compound & space group & case & theory & result \\
\hline
HfS₃ & #11 & +1.5% axial strain in the [100] direction & r2SCAN+D3(BJ) & ΔE vs. the undeformed cell 1.445 meV atom⁻¹; uniaxial normal stress (compression negative) 1.588 GPa \\
pavonite (AgBi₃S₅) & - & +1.5% (100) biaxial strain & GGA-PBEsol & ΔE vs. the undeformed cell 2.105 meV atom⁻¹; average in-plane stress (tensile positive) 0.955 GPa \\
AuCoO₂ & #194 & -0.75% axial strain in the [0001] direction & GGA-PBEsol & ΔE vs. the undeformed cell 0.583 meV atom⁻¹; uniaxial normal stress (compression negative) -2.300 GPa \\
Sr2CaBr6 & C2/m & +1.5% uniaxial strain along [001] & PET-OMAD-S+D3(BJ) (machine-learned potential) & ΔE vs. the undeformed cell 0.713 meV atom⁻¹; uniaxial normal stress (compression negative) 0.482 GPa \\
C₅Mo₃VW & #38 & -1% axial strain in the [001] direction & CHGNet 0.3.0 (machine-learned potential) & ΔE vs. the undeformed cell 0.880 meV atom⁻¹; uniaxial normal stress (compression negative) -2.691 GPa \\
Co9AgCu2 & P-1 & -1.5% biaxial strain in the (001) plane & EAM (force field) & ΔE vs. the undeformed cell 2.977 meV atom⁻¹; average in-plane stress (tensile positive) -2.768 GPa \\
rock-salt CTi & #225 & -1% axial strain in the [110] direction & PET-OMAD-S (machine-learned potential) & ΔE vs. the undeformed cell 1.184 meV atom⁻¹; uniaxial normal stress (compression negative) -3.775 GPa \\
Nb₃Ni₄Ru₅ & #47 & -2% (100) biaxial strain & PET-MAD-S 1.6 (machine-learned potential) & ΔE vs. the undeformed cell 11.71 meV atom⁻¹; average in-plane stress (tensile positive) -7.170 GPa \\
GaIn₇Sb₈ & #115 & -1.6% axial strain in the [110] direction & GGA-PBEsol & ΔE vs. the undeformed cell 0.903 meV atom⁻¹; uniaxial normal stress (compression negative) -0.565 GPa \\
Sc₆SnTe₁₀ & #166 & +3% (0001) biaxial strain & PET-OMAD-S+D3(BJ) (machine-learned potential) & ΔE vs. the undeformed cell 12.05 meV atom⁻¹; average in-plane stress (tensile positive) 2.289 GPa \\
Sc2TiO5 & Cmcm & +2.4% biaxial strain in the (001) plane & r²SCAN & ΔE vs. the undeformed cell 14.88 meV atom⁻¹; average in-plane stress (tensile positive) 7.903 GPa \\
Al2Ga2S5Se & C2 & +1.5% biaxial strain in the (001) plane, other dimensions held & SevenNet-l3i5 (machine-learned potential) & ΔE vs. the undeformed cell 5.423 meV atom⁻¹; average in-plane stress (tensile positive) 2.982 GPa \\
Mg₃O₄Zn & #47 & +1% (100) biaxial strain & GGA-PBEsol & ΔE vs. the undeformed cell 1.949 meV atom⁻¹; average in-plane stress (tensile positive) 3.561 GPa \\
InGa5AsSb5 & P3m1 & -1.2% uniaxial strain along [0001] & r2SCAN-L & ΔE vs. the undeformed cell 1.860 meV atom⁻¹; uniaxial normal stress (compression negative) -1.088 GPa \\
Mn₃Nb₂Ti & #123 & +1.2% axial strain in the [001] direction & PET-OMat-S (machine-learned potential) & ΔE vs. the undeformed cell 1.840 meV atom⁻¹; uniaxial normal stress (compression negative) 3.515 GPa \\
Pt₃S₂Se₂Te₂ & - & two-dimensional (2D) nanosheet, biaxial strain ε_∥ = +1% & GGA-PBEsol & ΔE vs. the undeformed cell 1.974 meV atom⁻¹; average in-plane stress (tensile positive) 0.907 N/m \\